DFT results

With ωB97M-V//ωB97X-D3(BJ), we obtain for gaseous Cu(acac)(py) (name: (acetylacetonato)(pyridine)copper) a C 2p weight in the excess-electron MO of the relaxed anion of 69 %, a N 2p weight in the excess-electron MO of the relaxed anion of 26 %, an added-electron orbital character not attributable to occupied free-atom shells (geometry-optimized anion) of 4 % and an RMS radius of the excess-electron orbital in the relaxed anion of 2.1 Å.